Computed values

bixbyite Y2O3, Fe-for-Y substitution (FeY), on the 8a site with 6 O neighbours at a mean 2.28 Å by DD-RSH-CAM (remark: less sure for a partly filled d or f shell; the host's gap may be too wide; this method missed its lab check) → E(0/-) - E_VBM 4.65 eV, E_CBM - E(0/-) 2.43 eV
the reaction Zr(MeCp)2(CH3)* → Zr(MeCp)2* + CH3* on Si-terminated ZrSi2(021) (axes c < a < b) by RPBE//rev-vdW-DF2 (remark: the barrier may be too low, as DFT didn't follow the whole path) → activation barrier relative to the adsorbed reactant 0.43 eV
zinc-blende GaAs [F-43m], Ga on As's site next to interstitial Li, charge -1, C3v symmetry by DFT-r2SCAN → shortest Li–Ga bond length at the defect (64-site supercell, single k-point) 2.437 Å, net integrated spin magnetization 0 Bohr magnetons
gas-phase bond fission of TiF4(OH2) yielding TiF3(OH2) + F by CCSD(T)//ωB97X-D3(BJ) (remark: not checked against measurements; some of this molecule's thresholds have a large triples correction) → BDE(0 K) 5.52 eV
hexagonal VSi2 [P6_222], interstitial He (He_i), most stable site, He taken from He gas by r²SCAN+rVV10 on rescaled r²SCAN geometries (remark: not checked against measurements) → dissolution energy neglecting zero-point vibrations 5.22 eV, ΔE_sol (with r2SCAN ZPE correction) 5.35 eV
OH-terminated amorphous SiO2 (4.1 OH nm⁻²), band of the bend of CH bonded to two C and Ru (the 3rd highest in wavenumber of 3 such; 5 modes per cell) at the reacting site before the step O-H* + O-Ru(EtCp)* → (O)2Ru* + EtCpH (earlier: Ru(EtCp)(dmpd) binds at O-H and loses dmpd as Hdmpd; dmpd = 2,4-dimethylpentadienyl), 1.5 nm² cell by DFT-PBEsol (remark: such values missed their lab check in r2SCAN+rVV10; one small patch, and a learned potential made the glass) → intensity-weighted harmonic frequency ΣI_iω_i/ΣI_i 832 cm-1
monoclinic HfO2 [P2_1/c], Ta-for-Hf substitution neighboring a Zr-for-Hf substitution (TaHf–ZrHf), charge -1, spin 1, about C1 symmetry, nucleus: Zr with 7 O at 2.06 to 2.29 Å, part of the defect, 3.33 Å from the atom with the most spin by PBEsol on HSE06 geometries (remark: hardly checked against measurements for such a metal; the isotropic part is numerically unsure by about 3 MHz; the isotropic part lacks core polarization) → ⁹¹Zr isotropic hyperfine coupling constant 5.00 MHz
water attack on the Si-O bond of Si(CH2CH2CF3)(OH)2-OSiH3 that cleaves it with H3PO4 assistance, in aqueous solution (cluster model of a low-k dielectric or silane monolayer), 3 further explicit waters, etchant at 1 mol/L, associative path by PBE0-D3(BJ)/SMD//B3LYP-D4 (remark: this method missed its lab check; in ωB97M-V/SMD it lies below a neighboring minimum, so is no barrier from that side) → Gibbs free energy change at 25 °C from the separated reactants to transition state 1 (Si-O bond-forming step) 79.3 kJ/mol, ΔG of TS2 vs. separated reactants (H transfer, 25 °C) 85.0 kJ/mol
GaN (space group P63mc) doped with 2.7×10²¹ cm⁻³ Ti (6.25% of the Ga sublattice), periodic array of neutral dopants, at the undoped r2SCAN lattice, site symmetry m by DFT-r2SCAN (remark: not checked against measurements; another form is close in energy, and other methods may prefer it; dopant states pin the Fermi level, so the carrier count is an estimate) → SOC-induced change in E_F − E_CBM (undoped host, rigid-band approximation, same electron concentration) 0.000 eV
hydrogenated amorphous silicon carbonitride (SiCN:H) with 21% H (modelled as Si46N32C26H28), reaction Si-H + HCl → Si-Cl + H2 of one molecule with one Si-H bond, mean over 3 typical bonds by rev-vdW-DF2 on r²SCAN+rVV10 geometries (remark: the same calculation in r2SCAN+rVV10 missed its lab check on reaction energies; the glass is a bond-switching model; this glass's gap and easiest reactions may be those of defects; many such bonds gave no path) → ΔE_rxn (vs. free molecule + empty glass, by-product removed to the gas phase, negative = favourable) -0.92 eV
clean anatase TiO2(101), Cl atom (bonded to Mo, and to Ti of the surface; Cl-Mo 2.43 Å, Cl-surface Ti 2.65 Å) of intact adsorbed MoOCl4, coverage 0.86 per nm² by HSE06 ΔSCF on r²SCAN+rVV10 geometries (remark: its lab check passed, but had no case like this; partly dissociated, with a bond stretched by over 18%; at best metastable, as a reacted form is lower) → Cl 2p3/2 core ionization energy (relative to the vacuum level of the surface with no adsorbate, calibrated using one experimental peak) 204.20 eV
alpha-GaN, interstitial W (W_i), charge +1, spin 1/2, about Cs symmetry, nucleus: N with 3 Ga at 1.96 to 2.00 Å and 1 W at 2.15 Å, 2.15 Å from the atom with the most spin, mean of 2 alike by DD-PBE0 on HSE06 geometries → isotropic hyperfine parameter A_iso of ¹⁴N 3.81 MHz, ¹⁴N anisotropic hyperfine constant b (A∥ = a + 2b) 3.45 MHz, ¹⁴N quadrupole coupling constant e²qQ/h -0.90 MHz, atomic spin population (Voronoi partitioning) 0.068 electrons
Cl-terminated Si(111) (one Cl per top-layer Si atom), C atom (in CH3; bonded to 3 H, and to Si of the surface) of reacted AlMe2(OiPr) (split into C4H10AlClO (with Cl from the slab, with no bond to the surface) and CH3 (on Si)), coverage 0.87 per nm² by r²SCAN on r²SCAN+rVV10 geometries (remark: other products may be lower) → Bader charge on C in the ground state -0.82 e, final-state partial charge on C from Bader analysis, including the charge of the core hole -1.45 e, Bader electrons gained by the adsorbate upon core-hole creation (overestimates the charge transfer) 0.31
net reaction Co(CH2CHCH2)(CO)3 (gas) + 9/2 O2 (gas) ⟶ Co (solid) + 6 CO2 (gas) + 5/2 H2 (gas) by RPBE//rev-vdW-DF2 (remark: this method missed its lab check, putting depositions too far uphill) → E_elec(products) − E_elec(reactants) -18.76 eV, Gibbs reaction energy at 200 °C, all gases at 1 bar each -20.40 eV, Gibbs reaction energy at 300 °C, all gases at 1 bar each -20.68 eV, Gibbs reaction energy at 400 °C, all gases at 1 bar each -20.97 eV
reaction hfac* + O* → CF3C(O)CC(CF3)O* + OH* on Ir(100), hfac: hexafluoroacetylacetonate by rev-vdW-DF2 (remark: this method missed its lab check; the barrier may be too low, as DFT didn't follow the whole path) → barrier height from the separately adsorbed reactants 0.94 eV
hydroxylated α-Al2O3(1-102), with 4.1 terminal OH and 4.1 bridging OH per nm², after replacing 5.8 OH per nm² by F, 1.22 nm² cell by r²SCAN+rVV10 (remark: a rebuilt layer, which a real surface needn't reach; the starting surface has a lower form) → mean Bader charge before the modification, lifted surface Al bonded to 3 F of the added atoms 2.60 e, average Bader atomic charge after the modification, for lifted surface Al bonded to 3 of the added F 2.61 e
an O vacancy in amorphous In-Ga-Sn-Zn oxide (In:Ga:Sn:Zn = 2:1:1:2), Fermi level at the conduction band minimum, against ½O2 by DFT-HSE06 (remark: a learned potential made the glass; not checked against measurements) → standard deviation of the formation energy over sites, charge state +2 0.73 eV
TiN(111), with a full layer of O in the places of the next N, and H on one O in three by rev-vdW-DF2 (remark: an idealized termination) → work function φ 3.85 eV
fivefold-coordinated site on GaF3(01-12), ligand transfer F* + TiCl4 → Cl* + TiFCl3, which hands Cl to a top Ga atom (originally bonded to 5 F), 2.01 nm² cell by HSE06-D3(BJ)//r²SCAN+rVV10 (remark: r2SCAN+rVV10 missed its lab check on barriers; a more strongly bound state lies off this path; no saddle was found; the ligand ends on another atom) → overall activation energy with desorption included, taken as the largest climb from any state to a later one 0.99 eV
Br at the Σ5 symmetric tilt grain boundary with [001] tilt axis and (210) GB plane in bcc Mo, one solute atom per 0.89 nm² by DFT-PBEsol (remark: only its sign in r2SCAN was checked against measurements) → Rice-Wang embrittlement energy per solute atom, signed negative for embrittlers and positive for cohesion enhancers, solute not redistributed after cleavage -3.88 eV
amorphous In-Ga-Zn oxide (In:Ga:Zn = 1:1:4), O atom (neighbours Zn at 1.95 Å (which has 4 O), Zn at 1.95 Å (4 O), Zn at 1.98 Å (3 O), Zn at 2.03 Å (4 O); 2.63 Å from the defect) at an O vacancy (charge +1; the missing O was bonded to 4 Zn; nearest metals Zn at 1.8 Å, Zn at 2.1 Å, Zn at 3.1 Å, Zn at 3.2 Å and In at 3.4 Å) by DFT-r2SCAN (remark: not checked against measurements; a learned potential made the glass; it may ionize in a larger cell; this form is never the stable one in HSE06) → isotropic component of the ¹⁷O hyperfine tensor -75.3 MHz, ¹⁷O HFC tensor principal value of least magnitude -65.0 MHz, principal ¹⁷O HFCC (middle in magnitude) -65.2 MHz, ¹⁷O HFC tensor principal value of greatest magnitude -95.5 MHz
cubic PtAl2 [Fm-3m], Ti-for-Al substitution (TiAl) by RPBE on r²SCAN geometries (remark: not checked against measurements) → defect formation energy of dissolved Ti, chemical potentials fixed by bulk Ti and bulk Al 0.46 eV
bare Ag(111), ordered monolayer of the thiol C11H22S (R-SH → RS* + ½ H2, R = undec-10-enyl), 5.56 molecules per nm², 2 per cell by BEEF-vdW on rev-vdW-DF2 geometries (remark: not checked against measurements) → bare-surface work function Φ_0 4.65 eV
Al3Zr [I4/mmm], free-standing 5.38 nm thick (001) film, D023 structure, 37 atomic layers, both faces Al-terminated and cut 2.14 Å above the next Al/Zr layer by DFT-r2SCAN (remark: not checked against measurements) → excess energy with respect to bulk at 0 K with metallic aluminum as the reference for surplus atoms 0.056 eV/atom, 0 K surface excess energy per nominal area with a metallic Al reservoir for off-stoichiometric atoms 1.42 J/m²